Relaxed structures from a DFT study of these cases:
- an N vacancy with added H near the interface of Si3N4 on the polar faces of GaN
- an N vacancy near the interface of Si3N4 on the polar faces of GaN

They can include metastable forms and reference structures, such as a clean host or a free molecule. Learned potentials proposed many of the starting structures, and made any amorphous part.

A periodic cell (Ga75H22N145Si50), relaxed in r2SCAN:
292
Lattice="11.4786 0 0 -0.4415 11.4701 0 -0.2932 -0.2245 23.9293" pbc="T T T"
H 7.263 10.305 0.022
N 10.171 1.239 0.445
N 0.047 6.636 0.54
N 9.195 4.412 0.685
N 1.701 0.442 0.838
N 7.006 1.973 0.806
N 3.854 2.721 0.84
N 0.775 3.575 0.835
N 6.146 4.986 0.766
N 2.186 8.864 0.828
N 10.552 9.644 0.783
N 4.318 11.096 0.782
N 3.077 5.783 0.866
N 8.319 7.362 0.928
N 5.282 8.083 0.899
N 7.432 10.409 1.011
Ga 8.751 2.509 1.259
Ga 10.149 7.847 1.348
Ga 9.245 10.982 1.319
Ga 0.416 1.687 1.358
Ga 5.706 3.181 1.417
Ga 10.961 4.881 1.42
Ga 4.771 6.267 1.425
Ga 1.801 7.036 1.36
Ga 0.858 10.191 1.381
Ga 6.545 0.279 1.452
Ga 3.388 0.908 1.455
Ga 2.597 4.093 1.465
Ga 7.86 5.568 1.464
Ga 3.935 9.343 1.496
Ga 7.015 8.621 1.565
N 0.369 1.751 3.335
N 8.81 2.521 3.28
N 10.976 4.839 3.341
N 1.712 7.097 3.345
N 10.123 7.856 3.31
N 9.232 10.951 3.299
N 6.551 0.204 3.406
N 3.491 0.957 3.404
N 5.671 3.274 3.379
N 2.583 4.011 3.407
N 7.89 5.561 3.384
N 4.837 6.324 3.397
N 3.932 9.369 3.416
N 0.835 10.133 3.353
N 7.021 8.621 3.468
Ga 1.697 0.461 3.984
Ga 10.104 1.25 3.995
Ga 7.028 2.004 3.967
Ga 3.916 2.744 4.03
Ga 0.815 3.519 3.999
Ga 9.219 4.285 4.002
Ga 6.127 5.041 4.043
Ga 3.043 5.814 3.984
Ga -0.032 6.608 4.008
Ga 8.369 7.343 4.024
Ga 2.139 8.87 4.016
Ga 10.549 9.662 3.966
Ga 7.472 10.432 4.019
Ga 5.253 8.091 4.074
Ga 4.36 11.165 4.057
N 7.022 1.993 5.938
N 3.043 5.812 5.948
N -0.042 6.585 5.949
N 10.549 9.672 5.919
N 1.702 0.473 5.954
N 10.101 1.242 5.96
N 3.917 2.755 5.979
N 0.818 3.522 5.954
N 9.215 4.301 5.961
N 6.149 5.047 5.992
N 8.37 7.358 5.963
N 5.259 8.102 6.013
N 2.15 8.885 5.963
N 7.469 10.413 5.975
N 4.359 11.168 5.999
Ga 6.575 0.213 6.603
Ga 3.461 0.974 6.617
Ga 0.392 1.743 6.624
Ga 8.771 2.512 6.598
Ga 5.689 3.252 6.598
Ga 2.587 4.032 6.599
Ga 10.989 4.8 6.597
Ga 7.907 5.599 6.634
Ga 4.801 6.304 6.612
Ga 1.731 7.094 6.585
Ga 10.136 7.895 6.576
Ga 7.042 8.62 6.62
Ga 3.915 9.378 6.611
Ga 0.829 10.164 6.61
Ga 9.233 10.924 6.609
N 5.675 3.241 8.545
N 1.745 7.096 8.524
N 10.198 7.945 8.493
N 3.914 9.358 8.548
N 6.56 0.195 8.566
N 3.459 0.971 8.57
N 0.394 1.738 8.597
N 8.758 2.524 8.554
N 2.577 4.023 8.558
N 10.988 4.801 8.551
N 7.901 5.659 8.603
N 4.8 6.287 8.558
N 7.047 8.613 8.582
N 0.849 10.172 8.577
N 9.228 10.926 8.57
Ga -0.025 6.613 9.121
Ga 5.253 8.079 9.139
Ga 10.089 1.246 9.195
Ga 6.994 1.981 9.194
Ga 3.895 2.752 9.212
Ga 0.829 3.525 9.245
Ga 9.194 4.335 9.153
Ga 6.135 5.019 9.18
Ga 3.019 5.802 9.197
Ga 2.148 8.868 9.211
Ga 7.462 10.404 9.192
Ga 4.326 11.143 9.174
Ga 1.719 0.458 9.282
Ga 8.489 7.463 9.312
Ga 10.583 9.711 9.272
N -0.075 6.644 11.037
N 10.042 1.252 11.134
N 9.129 4.374 11.084
N 5.991 4.843 11.119
N 2.968 5.797 11.141
N 5.201 8.037 11.073
N 4.268 11.084 11.112
N 6.976 1.925 11.165
N 3.822 2.713 11.165
N 0.784 3.538 11.241
N 2.13 8.837 11.168
N 7.435 10.356 11.163
N 1.7 0.43 11.262
H 7.333 6.88 11.261
N 10.585 9.79 11.307
Ga 10.919 4.895 11.646
Ga 9.981 7.933 11.559
Ga 6.468 0.122 11.719
Ga 8.751 2.556 11.704
Ga 4.754 6.226 11.697
Ga 6.952 8.561 11.695
Ga 3.904 9.279 11.745
Ga 0.334 1.714 11.85
Ga 5.582 3.11 11.783
Ga 7.662 5.437 11.832
Ga 1.646 7.06 11.8
Ga 3.458 0.936 11.869
Ga 2.568 4.047 11.918
Ga 9.138 10.993 11.863
Ga 0.918 10.106 12.009
H 3.756 1.089 13.445
H 0.194 1.518 13.388
N 9.961 7.804 13.523
N 6.1 -0.028 13.551
N 8.938 2.944 13.556
N 10.78 5.201 13.579
N 5.018 6.08 13.589
N 6.982 8.265 13.565
N 8.062 5.753 13.668
N 1.388 7.129 13.723
N 4.054 8.662 13.735
N 2.945 4.264 13.79
N 9.028 -0.014 13.932
N 5.559 3.096 13.867
H -0.016 4.546 13.993
N 1.574 9.812 13.956
H 6.537 3.341 14.063
Si 9.156 4.56 14.094
Si 8.401 7.416 14.122
H 4.263 9.598 14.119
Si -0.242 6.851 14.214
Si 5.487 7.589 14.181
Si 4.55 4.628 14.348
H 0.441 2.657 14.44
Si 2.376 8.326 14.474
H 9.327 10.956 14.477
Si 5.591 1.304 14.578
Si 6.964 11.163 14.616
Si 8.834 1.702 14.714
N 0.547 3.395 15.142
Si 0.901 10.592 15.249
N 7.254 1.359 15.275
Si 2.171 3.897 15.26
N 1.521 0.8 15.502
N 10.675 10.634 15.673
N 3.362 2.73 15.846
N 9.206 4.316 15.758
N 8.476 7.867 15.828
N 4.653 0.445 15.905
N 10.098 1.827 15.908
N 5.7 7.639 15.89
N 6.592 10.161 15.922
N -0.396 6.802 15.979
N 4.709 4.821 16.077
Si 10.619 3.45 16.174
N 2.807 8.032 16.161
Si -0.101 0.795 16.276
Si 3.018 1.168 16.28
H 9.054 5.11 16.366
N 1.954 5.253 16.383
Si 7.044 8.579 16.433
Si 9.805 7.588 16.88
Si 4.38 7.916 16.889
N 1.296 10.023 16.892
Si 5.274 10.852 16.916
Si 4.537 3.332 16.976
H 6.423 2.053 17.058
Si 0.499 5.761 17.127
Si 3.447 5.385 17.193
Si -0.356 10.191 17.295
N 4.255 9.562 17.524
N 11.083 4.211 17.605
Si 2.517 9.157 17.597
N 5.696 2.352 17.713
H 6.815 6.037 17.832
N 2.596 1.344 17.928
N 10.302 8.912 17.932
N -0.139 0.309 18
N 9.4 6.433 18.071
N 4.071 6.688 18.09
N 7.095 8.757 18.146
N 6.858 0.111 18.166
N 3.496 3.995 18.192
H 2.054 0.602 18.345
N 0.609 6.751 18.568
H 8.75 2.137 18.657
Si 7.933 5.985 18.787
Si 2.674 2.725 18.935
Si 7.379 10.353 18.874
Si 10.073 3.884 19.045
Si 5.92 1.268 19.146
N 9.656 2.203 19.115
N 8.364 4.421 19.33
N 2.116 8.845 19.332
Si 10.371 0.68 19.417
Si 10.572 6.511 19.356
N 8.984 10.668 19.5
Si 10.115 9.291 19.638
Si 6.509 8.117 19.715
Si 4.283 6.27 19.817
N 4.983 -0.069 19.948
Si 1.609 7.263 19.93
N 1.3 3.022 19.962
N 3.817 2.298 20.122
N 10.937 4.979 20.066
N 5.434 4.897 20.161
N 7.507 6.853 20.242
N 2.568 5.855 20.26
N 9.905 7.765 20.308
N 4.901 7.917 20.265
N 6.647 9.747 20.312
N 6.408 2.469 20.362
Si 7.125 4.034 20.433
N 2.15 0.315 20.511
Si 1.13 4.651 20.607
N -0.021 9.885 20.589
Si 1.726 10.059 20.581
Si 3.784 0.737 20.797
Si 4.904 3.364 20.753
Si 4.788 9.731 20.801
N 10.996 0.932 21.135
Si 1.137 1.595 21.056
H -0.381 10.698 21.107
Si 8.704 7.367 21.466
H 0.17 8.23 21.512
N 0.712 7.366 21.553
N 3.147 9.873 21.675
Si 7.27 10.09 21.913
N 8.373 0.282 22.148
N 7.374 4.299 22.172
N 0.783 4.83 22.317
N 8.215 8.742 22.315
N 4.53 3.635 22.413
N 9.557 6.025 22.36
N 5.54 10.143 22.401
H 7.573 0.819 22.505
N 4.089 0.937 22.473
Si 9.812 1.259 22.502
N 1.686 2.301 22.537
N 10.132 3.034 22.52
H 5.507 6.119 22.562
Si -0.152 6.239 22.646
Si 8.979 4.396 22.837
Si 5.799 4.722 22.945
Si 3.441 2.405 23.048
Si 0.392 3.354 23.043
Si 4.063 10.825 22.96
H 1.955 8.64 23.736
H 10.185 9.405 23.691
H 7.969 7.291 23.846
H 5.028 7.91 23.809

A periodic cell (Ga75H22N145Si50, charge +1, net moment 1 μB), relaxed in r2SCAN:
292
Lattice="11.4786 0 0 -0.4415 11.4701 0 -0.2932 -0.2245 23.9293" pbc="T T T"
H 7.247 10.292 0.028
N 10.159 1.229 0.447
N 0.032 6.628 0.549
N 9.183 4.402 0.69
N 1.683 0.429 0.847
N 6.991 1.962 0.803
N 3.837 2.712 0.842
N 0.761 3.564 0.84
N 6.13 4.979 0.768
N 2.165 8.855 0.837
N 10.537 9.632 0.789
N 4.301 11.088 0.784
N 3.054 5.775 0.873
N 8.302 7.352 0.934
N 5.264 8.077 0.899
N 7.417 10.399 1.018
Ga 8.738 2.495 1.246
Ga 9.231 10.97 1.318
Ga 6.527 0.269 1.446
Ga 0.401 1.677 1.358
Ga 5.689 3.168 1.405
Ga 10.951 4.873 1.419
Ga 4.75 6.261 1.413
Ga 1.781 7.028 1.369
Ga 10.133 7.836 1.35
Ga 0.838 10.18 1.388
Ga 3.371 0.898 1.453
Ga 2.581 4.083 1.465
Ga 7.844 5.557 1.461
Ga 3.914 9.336 1.494
Ga 6.997 8.611 1.564
N 0.353 1.739 3.34
N 8.794 2.498 3.269
N 10.966 4.832 3.343
N 10.101 7.843 3.319
N 9.218 10.932 3.304
N 6.531 0.19 3.404
N 3.47 0.943 3.407
N 5.649 3.255 3.368
N 2.566 4 3.411
N 7.871 5.545 3.387
N 4.809 6.316 3.388
N 1.687 7.088 3.36
N 3.906 9.36 3.417
N 0.81 10.119 3.368
N 6.999 8.608 3.473
Ga 7.01 1.992 3.95
Ga 1.678 0.447 3.984
Ga 10.09 1.233 3.987
Ga 3.895 2.729 4.022
Ga 0.8 3.507 3.995
Ga 9.211 4.259 3.972
Ga 6.092 5.024 4.01
Ga 3.019 5.804 3.981
Ga -0.057 6.6 4.019
Ga 8.348 7.33 4.016
Ga 2.118 8.86 4.023
Ga 10.528 9.641 3.978
Ga 7.454 10.424 4.005
Ga 5.224 8.08 4.057
Ga 4.34 11.154 4.053
N 7.003 1.981 5.927
N 9.216 4.263 5.929
N 1.681 0.452 5.963
N 10.092 1.217 5.957
N 3.891 2.737 5.976
N 0.804 3.51 5.957
N 6.098 5.023 5.957
N 3.013 5.806 5.953
N -0.076 6.584 5.977
N 8.335 7.333 5.973
N 5.224 8.093 6.001
N 2.127 8.873 5.978
N 10.524 9.636 5.95
N 7.452 10.408 5.968
N 4.339 11.155 6.002
Ga 7.871 5.524 6.525
Ga 6.554 0.206 6.592
Ga 3.44 0.96 6.616
Ga 0.378 1.73 6.62
Ga 8.759 2.482 6.574
Ga 5.663 3.231 6.579
Ga 2.572 4.021 6.595
Ga 10.977 4.786 6.589
Ga 4.774 6.296 6.595
Ga 1.706 7.085 6.597
Ga 10.094 7.873 6.604
Ga 6.997 8.623 6.566
Ga 3.89 9.369 6.613
Ga 0.806 10.149 6.622
Ga 9.217 10.909 6.608
N 8.754 2.487 8.532
N 5.654 3.219 8.533
N 10.986 4.798 8.549
N 7.857 5.518 8.471
N 1.7 7.094 8.546
N 7 8.618 8.547
N 6.548 0.186 8.559
N 3.442 0.96 8.574
N 0.39 1.732 8.598
N 2.573 4.022 8.559
N 4.78 6.29 8.551
N 10.065 7.897 8.602
N 3.895 9.352 8.56
N 0.809 10.144 8.6
N 9.219 10.91 8.573
Ga 8.293 7.296 9.008
Ga 9.206 4.281 9.108
Ga 6.096 4.993 9.138
Ga 5.228 8.079 9.148
Ga 10.09 1.232 9.19
Ga 6.987 1.974 9.179
Ga 3.884 2.744 9.21
Ga 0.831 3.519 9.24
Ga 3.001 5.803 9.198
Ga -0.065 6.606 9.154
Ga 2.133 8.864 9.228
Ga 7.454 10.409 9.18
Ga 4.317 11.141 9.174
Ga 1.706 0.445 9.283
Ga 10.543 9.695 9.304
H 7.941 6.918 10.752
N 9.193 4.35 11.036
N 10.073 1.272 11.129
N 6.079 4.943 11.093
N 2.995 5.825 11.147
N -0.106 6.692 11.076
N 5.314 8.051 11.089
N 7.46 10.436 11.149
N 4.288 11.097 11.113
N 6.992 1.97 11.151
N 3.875 2.759 11.167
N 0.818 3.561 11.238
N 2.17 8.846 11.186
N 1.734 0.46 11.267
N 10.614 9.842 11.338
Ga 6.475 0.177 11.718
Ga 8.775 2.564 11.693
Ga 10.954 4.903 11.653
Ga 7.79 5.485 11.707
Ga 4.79 6.257 11.709
Ga 5.635 3.186 11.784
Ga 1.669 7.075 11.824
Ga 10.139 8.046 11.802
Ga 7.024 8.687 11.753
Ga 3.959 9.287 11.757
Ga 3.498 0.974 11.865
Ga 0.36 1.739 11.853
Ga 2.596 4.068 11.929
Ga 9.153 11.047 11.895
Ga 0.989 10.15 12.033
H 3.8 1.12 13.446
H 0.209 1.534 13.387
N 6.117 -0.018 13.547
N 8.95 2.966 13.539
N 10.816 5.214 13.582
N 8.13 5.806 13.554
N 5.039 6.087 13.596
N 7.004 8.267 13.582
N 1.422 7.136 13.744
N 10.037 7.853 13.674
N 4.08 8.676 13.74
N 2.954 4.28 13.799
N 9.041 0.004 13.931
N 5.579 3.124 13.859
H 0.005 4.542 13.999
N 1.594 9.828 13.965
H 6.553 3.365 14.079
Si 9.179 4.586 14.061
Si 8.434 7.437 14.145
H 4.294 9.61 14.128
Si 5.501 7.594 14.198
Si -0.185 6.836 14.288
Si 4.56 4.638 14.359
H 0.45 2.663 14.453
Si 2.402 8.344 14.489
H 9.342 10.984 14.488
Si 5.588 1.315 14.572
Si 6.974 11.183 14.626
Si 8.838 1.729 14.709
N 0.552 3.408 15.146
N 7.259 1.379 15.268
Si 2.179 3.904 15.271
Si 0.902 10.602 15.257
N 1.522 0.81 15.503
N 9.206 4.351 15.727
N 10.674 10.646 15.674
N 3.375 2.733 15.843
N 4.659 0.447 15.9
N 10.098 1.845 15.903
N 5.705 7.646 15.901
N 8.474 7.841 15.853
N 6.604 10.167 15.922
N -0.374 6.782 16.024
N 4.719 4.826 16.085
Si 10.613 3.469 16.169
N 2.816 8.039 16.169
Si -0.103 0.808 16.284
Si 3.023 1.173 16.281
H 9.042 5.129 16.353
N 1.96 5.251 16.4
Si 7.049 8.582 16.449
Si 9.814 7.578 16.905
Si 4.385 7.922 16.905
N 1.294 10.024 16.893
Si 5.28 10.858 16.922
Si 4.545 3.333 16.983
H 6.432 2.055 17.068
Si 3.456 5.387 17.206
Si 0.51 5.744 17.166
Si -0.361 10.196 17.299
N 4.257 9.571 17.529
N 11.071 4.206 17.612
Si 2.517 9.165 17.607
N 5.7 2.35 17.719
H 6.817 6.04 17.839
N 2.597 1.347 17.926
N 10.306 8.912 17.938
N -0.144 0.315 18.001
N 9.402 6.428 18.091
N 4.076 6.691 18.101
N 6.859 0.113 18.172
N 3.502 3.994 18.196
N 7.093 8.76 18.156
H 2.058 0.604 18.344
N 0.61 6.742 18.595
H 8.733 2.133 18.678
Si 7.931 5.984 18.799
Si 2.678 2.724 18.939
Si 7.378 10.354 18.886
N 9.646 2.198 19.121
Si 10.063 3.878 19.057
Si 5.916 1.267 19.156
N 8.359 4.419 19.338
N 2.114 8.844 19.337
Si 10.366 0.679 19.423
Si 10.571 6.504 19.379
N 8.985 10.665 19.504
Si 10.115 9.289 19.647
Si 6.508 8.118 19.726
Si 4.284 6.269 19.831
Si 1.612 7.263 19.949
N 4.982 -0.075 19.953
N 1.304 3.021 19.966
N 3.822 2.291 20.119
N 10.933 4.968 20.078
N 5.433 4.894 20.17
N 2.572 5.854 20.274
N 7.504 6.853 20.252
N 9.902 7.765 20.32
N 4.899 7.917 20.275
N 6.646 9.747 20.321
N 6.407 2.466 20.371
Si 7.12 4.031 20.441
N 2.147 0.314 20.508
Si 1.13 4.646 20.617
N -0.023 9.883 20.596
Si 1.723 10.059 20.586
Si 3.781 0.732 20.799
Si 4.901 3.359 20.76
Si 4.785 9.729 20.808
N 10.992 0.93 21.137
Si 1.133 1.591 21.057
H -0.383 10.695 21.115
Si 8.698 7.367 21.477
H 0.168 8.228 21.526
N 0.709 7.363 21.567
N 3.141 9.871 21.679
Si 7.264 10.089 21.922
N 8.366 0.28 22.147
N 7.365 4.297 22.179
N 0.778 4.825 22.327
N 8.209 8.741 22.328
N 4.519 3.631 22.417
N 9.551 6.021 22.367
N 5.533 10.14 22.409
H 7.563 0.823 22.488
N 4.08 0.933 22.476
Si 9.805 1.254 22.5
N 1.677 2.294 22.541
N 10.122 3.029 22.524
H 5.496 6.118 22.569
Si -0.159 6.233 22.653
Si 8.971 4.392 22.841
Si 5.787 4.72 22.946
Si 3.429 2.4 23.049
Si 0.382 3.347 23.046
Si 4.053 10.821 22.962
H 1.929 8.628 23.744
H 10.171 9.391 23.697
H 5.011 7.91 23.809
H 7.954 7.283 23.852

A periodic cell (Ga75H22N145Si50), relaxed in r2SCAN:
292
Lattice="11.4786 0 0 -0.4415 11.4701 0 -0.2932 -0.2245 23.9293" pbc="T T T"
H 7.254 10.283 0.023
N 10.155 1.219 0.444
N 0.026 6.62 0.546
N 9.178 4.394 0.685
N 1.677 0.417 0.842
N 6.986 1.95 0.792
N 3.83 2.703 0.837
N 0.756 3.556 0.835
N 6.124 4.97 0.765
N 2.158 8.845 0.841
N 10.532 9.623 0.789
N 4.296 11.078 0.78
N 3.047 5.768 0.866
N 8.297 7.344 0.927
N 5.257 8.069 0.893
N 7.415 10.39 1.013
Ga 8.732 2.485 1.246
Ga 9.228 10.958 1.326
Ga 6.524 0.257 1.446
Ga 0.397 1.668 1.358
Ga 5.685 3.156 1.402
Ga 10.946 4.866 1.42
Ga 4.742 6.253 1.413
Ga 1.773 7.018 1.375
Ga 10.127 7.828 1.353
Ga 0.831 10.17 1.397
Ga 3.365 0.888 1.453
Ga 2.576 4.076 1.465
Ga 7.839 5.549 1.46
Ga 3.909 9.326 1.496
Ga 6.991 8.602 1.562
N 0.348 1.728 3.336
N 8.79 2.484 3.261
N 10.962 4.824 3.341
N 10.094 7.832 3.315
N 9.214 10.916 3.308
N 6.527 0.175 3.401
N 3.464 0.93 3.403
N 5.643 3.24 3.36
N 2.561 3.99 3.406
N 7.865 5.532 3.379
N 4.801 6.307 3.383
N 1.676 7.077 3.362
N 3.901 9.348 3.416
N 0.801 10.106 3.373
N 6.994 8.595 3.464
Ga 1.671 0.435 3.991
Ga 10.085 1.218 3.99
Ga 7.005 1.977 3.95
Ga 3.889 2.718 4.022
Ga 0.794 3.497 3.998
Ga 9.206 4.247 3.971
Ga 6.085 5.012 4.006
Ga 3.011 5.795 3.986
Ga -0.069 6.594 4.035
Ga 8.342 7.319 4.02
Ga 2.113 8.848 4.03
Ga 10.52 9.622 3.998
Ga 7.448 10.405 4.018
Ga 5.224 8.069 4.066
Ga 4.336 11.142 4.055
N 6.999 1.964 5.919
N 9.215 4.247 5.915
N 6.086 5.008 5.941
N 1.675 0.437 5.963
N 10.088 1.199 5.953
N 3.884 2.724 5.97
N 0.799 3.498 5.953
N 3.001 5.796 5.951
N -0.094 6.582 5.988
N 8.327 7.315 5.958
N 5.225 8.08 6.003
N 2.122 8.861 5.979
N 10.513 9.609 5.966
N 7.447 10.382 5.975
N 4.334 11.142 5.998
Ga 7.865 5.514 6.527
Ga 6.553 0.186 6.595
Ga 3.435 0.948 6.618
Ga 0.372 1.718 6.623
Ga 8.755 2.469 6.571
Ga 5.659 3.218 6.575
Ga 2.567 4.011 6.598
Ga 10.97 4.778 6.591
Ga 4.77 6.283 6.596
Ga 1.691 7.075 6.607
Ga 7.008 8.586 6.613
Ga 3.889 9.354 6.617
Ga 0.797 10.132 6.631
Ga 9.21 10.892 6.619
Ga 10.051 7.851 6.669
N 7.843 5.464 8.43
N 8.754 2.461 8.52
N 5.645 3.194 8.521
N 10.988 4.793 8.543
N 4.772 6.276 8.542
N 6.547 0.167 8.554
N 3.439 0.95 8.572
N 0.387 1.723 8.597
N 2.571 4.013 8.557
N 1.689 7.086 8.553
N 7.01 8.575 8.569
N 3.889 9.342 8.559
N 0.805 10.135 8.604
N 9.216 10.895 8.58
N 10.008 7.871 8.653
Ga 9.199 4.265 9.091
Ga 6.096 4.971 9.128
Ga 5.232 8.065 9.146
Ga 10.085 1.216 9.192
Ga 6.987 1.958 9.172
Ga 3.885 2.736 9.211
Ga 0.826 3.516 9.238
Ga 2.998 5.796 9.198
Ga -0.091 6.611 9.16
Ga 2.131 8.855 9.232
Ga 7.448 10.371 9.18
Ga 4.317 11.13 9.172
Ga 1.704 0.439 9.285
Ga 8.223 7.181 9.305
Ga 10.534 9.667 9.307
N 9.208 4.346 11.011
N 10.071 1.275 11.127
N 6.993 1.966 11.141
N 6.104 4.95 11.074
N 3.006 5.821 11.146
N -0.087 6.703 11.087
N 5.285 8.051 11.086
N 7.447 10.429 11.146
N 4.289 11.101 11.111
N 3.895 2.772 11.167
N 0.826 3.565 11.234
N 2.172 8.851 11.192
N 1.758 0.488 11.27
N 10.667 9.885 11.345
Ga 7.863 5.73 11.478
H 8.72 8.307 11.544
Ga 10.948 4.905 11.636
Ga 6.485 0.173 11.707
Ga 8.768 2.59 11.672
Ga 4.818 6.242 11.697
Ga 7.018 8.646 11.728
Ga 0.356 1.746 11.846
Ga 5.67 3.22 11.769
Ga 1.693 7.07 11.828
Ga 3.961 9.291 11.756
Ga 3.523 0.995 11.856
Ga 2.605 4.068 11.921
Ga 10.286 8.094 11.878
Ga 9.148 11.044 11.876
Ga 1.017 10.184 12.026
H 0.21 1.54 13.382
N 6.112 -0.024 13.537
H 3.848 1.146 13.451
N 8.937 2.977 13.522
N 8.158 5.856 13.452
N 10.823 5.221 13.568
N 5.037 6.094 13.596
N 7.005 8.292 13.586
N 10.08 7.877 13.724
N 4.085 8.684 13.745
N 2.955 4.279 13.798
N 1.438 7.137 13.752
N 9.032 0.012 13.922
N 5.581 3.134 13.854
H 0.001 4.54 13.98
Si 9.154 4.616 13.997
N 1.604 9.839 13.969
H 6.554 3.374 14.076
Si 8.447 7.446 14.119
H 4.302 9.62 14.125
Si 5.512 7.601 14.189
Si 4.565 4.643 14.35
Si -0.169 6.83 14.301
H 0.443 2.672 14.44
Si 5.572 1.315 14.545
Si 2.412 8.353 14.487
H 9.334 10.996 14.475
Si 6.968 11.183 14.614
Si 8.823 1.74 14.687
N 0.547 3.411 15.141
N 7.245 1.381 15.255
Si 2.176 3.903 15.265
Si 0.897 10.608 15.254
N 1.515 0.816 15.502
N 9.192 4.38 15.677
N 10.669 10.655 15.671
N 3.369 2.732 15.843
N 8.473 7.834 15.846
N 4.653 0.444 15.894
N 10.082 1.857 15.891
N 5.702 7.647 15.9
N 6.604 10.171 15.92
N -0.366 6.772 16.036
Si 10.588 3.488 16.137
N 4.717 4.824 16.083
N 2.813 8.042 16.173
Si -0.115 0.82 16.274
Si 3.02 1.171 16.276
H 9.025 5.156 16.303
N 1.957 5.243 16.406
Si 7.05 8.58 16.436
Si 9.813 7.575 16.896
Si 4.385 7.923 16.903
N 1.288 10.03 16.894
Si 5.277 10.858 16.911
Si 4.543 3.331 16.975
H 6.42 2.043 17.052
Si 3.457 5.384 17.202
Si 0.505 5.733 17.168
Si -0.368 10.204 17.292
N 4.256 9.573 17.53
N 11.045 4.203 17.596
Si 2.514 9.166 17.6
N 5.698 2.346 17.712
H 6.809 6.042 17.833
N 2.597 1.343 17.925
N 10.307 8.913 17.932
N -0.155 0.322 17.994
N 9.396 6.432 18.089
N 4.075 6.689 18.099
N 7.092 8.758 18.148
N 6.859 0.112 18.168
N 3.505 3.991 18.196
H 2.051 0.602 18.338
H 8.734 2.124 18.646
N 0.606 6.732 18.6
Si 7.925 5.985 18.791
Si 2.675 2.722 18.933
Si 7.375 10.351 18.878
Si 10.05 3.874 19.043
Si 5.917 1.265 19.148
N 9.629 2.194 19.123
N 8.348 4.418 19.328
N 2.11 8.84 19.333
Si 10.357 0.679 19.418
Si 10.564 6.499 19.376
N 8.982 10.661 19.5
Si 10.113 9.286 19.639
Si 6.504 8.117 19.717
Si 4.279 6.267 19.825
N 4.979 -0.074 19.949
Si 1.607 7.258 19.947
N 1.296 3.018 19.957
N 3.809 2.291 20.124
N 10.922 4.959 20.07
N 5.428 4.892 20.169
N 7.499 6.852 20.246
N 2.568 5.851 20.273
N 9.9 7.762 20.318
N 4.897 7.915 20.271
N 6.641 9.746 20.314
N 6.399 2.465 20.365
Si 7.112 4.03 20.435
N 2.143 0.31 20.504
Si 1.119 4.641 20.61
N -0.026 9.88 20.592
Si 1.719 10.055 20.58
Si 3.776 0.73 20.795
Si 4.894 3.357 20.756
Si 4.781 9.728 20.801
Si 1.128 1.588 21.049
N 10.987 0.927 21.131
H -0.387 10.692 21.108
Si 8.694 7.364 21.471
H 0.163 8.222 21.525
N 0.704 7.359 21.567
N 3.137 9.867 21.673
Si 7.258 10.085 21.916
N 8.361 0.276 22.144
N 7.361 4.293 22.174
N 0.769 4.818 22.32
N 8.204 8.738 22.321
N 4.514 3.626 22.415
N 9.545 6.017 22.362
N 5.528 10.137 22.403
H 7.561 0.815 22.499
N 4.075 0.927 22.473
Si 9.801 1.247 22.499
N 1.671 2.29 22.534
N 10.117 3.022 22.521
H 5.492 6.111 22.566
Si -0.164 6.228 22.653
Si 8.966 4.386 22.838
Si 5.783 4.713 22.944
Si 3.424 2.394 23.045
Si 0.376 3.341 23.042
Si 4.048 10.815 22.959
H 1.918 8.618 23.748
H 10.169 9.385 23.698
H 7.951 7.273 23.846
H 5.003 7.901 23.803
